Computed values

PbSnTe2 (space group R-3m); r²SCAN; theoretical bandgap energy: 0.57 eV
SnSi5 (space group P3m1, #156), +1.5% biaxial strain in the (0001) plane; MACE-MPA-0 (machine-learned potential); strain energy: 4.736 meV per atom; mean in-plane stress (negative in compression): 2.187 GPa
Mg3Al2O6 (space group R3m); r²SCAN; low-frequency dielectric constant: 9.7
Mo3TaSe6Te2 (space group P2/m); MS-B86bl; electronic density of states near the Fermi level (within about 0.4 eV): 0.512 states/eV per atom
Ba2ZnCd3Al2Si2 (space group C2, #5); mBEEF (remark: doubtful: it includes the strain energy of another functional's geometry); formation energy: -0.27 eV/atom
SbOCl2Br (space group C2/m, #12); HSE06+D3(BJ); atomic volume: 23.5 Å3/atom
ZrTiSn (space group P4/nmm, #129); optB88-vdW; formation energy: -0.44 eV/atom
Mo3Co2Ni (space group P-6m2, #187); r²SCAN; magnetic moment: 0.33 μB/atom
La2Ir2Ni (space group Immm, #71); r²SCAN; ρ_calc: 11.40 g cm⁻³; mean nearest-neighbour distance: 2.714 angstrom; cell parameter a: 4.278 angstrom; b-axis lattice constant: 5.674 angstrom; c lattice constant: 8.652 angstrom; average Ni-site bond length (4 nearest neighbors): 2.541 angstrom
Ge7C3 (space group Imm2, #44); r²SCAN; atomic volume: 15.8 Å3/atom
MgAgP (space group P4/nmm, #129); r²SCAN (remark: without LO-TO splitting); maximum zone-center phonon frequency (no LO-TO splitting): 330 cm^-1
V2Tl (space group I4/mmm, #139); GGA-PBEsol; theoretical bandgap energy: 0.00 eV